First-principles data

PBEsol ΔSCF on HSE06 geometries run on Al2O3/SiO2 on Si(001), Si atom (bonded to 4 O at 1.56 to 1.62 Å; 1.6 Å into the amorphous SiO2 from the Si/SiO2 interface at the channel's lower face) in a stack (remark: atoms' shifts narrowly missed their lab check; one small model of the interface; the frozen core made Si's shifts 12% too large in test molecules; includes this model's interface dipole) finished: EB − ⟨EB⟩ for Si 2p (average taken inside the Si layer) = 2.73 eV, initial-state contribution to the Si 2p core-level shift relative to the mean line inside the Si = 0.76 eV, final-state contribution to the Si 2p core-level shift relative to the mean line inside the silicon = 1.97 eV
ωB97M-V//r2SCAN+rVV10 run on non-crystalline AlF₃, reaction AlCl2* + F* + SiCl4(g) → AlCl3* + SiFCl3(g) at a top Al atom (originally bonded to 5 F), 1.39 nm² surface cell (remark: not checked against measurements; a state may be metastable; one site of one small amorphous model) finished: reaction energy of the ligand's uptake = 0.34 eV